Calculated properties

| Formula | Space group | Theory | Calculated bandgap [eV] |
|---|---|---|---|
| orthorhombic ordered Ga0.5Al0.5O | Ima2, No. 46 | HSE06 | 2.09 |
| orthorhombic ZnAlAsSe | Pmm2, No. 25 | HSE06 | 1.91 |
| monoclinic Ca4CoNi2C5 | C2/m, No. 12 | r2SCAN+rVV10 | 0.33 |
| tetragonal AgZn2GaS4 | I-42m, No. 121 | HSEsol | 2.66 |